Calculated properties

Formula  Symmetry  System  Functional  Remark  Result
Aurivillius-phase SrBi₂Ta₂O₉  Cmc2₁, orthorhombic  Ba_Sr  DD-RSH-CAM  this charge state isn't settled  shortest Ba–O bond length, q = +2 2.58 Å; off-centre displacement of the Ba atom at charge +2 0.08 Å; shortest Ba–O bond length, q = +1 2.64 Å; off-centre displacement of the Ba atom at charge +1 0.05 Å; shortest Ba–O bond length, q = 0 2.62 Å; off-centre displacement of the Ba atom at charge 0 0.02 Å
Zn2SnO4  P4122  Ba on Sn's site  DFT (r2SCAN)  -  shortest Ba–O bond length, q = -2 2.42 Å; off-centre displacement of the Ba atom at charge -2 0.43 Å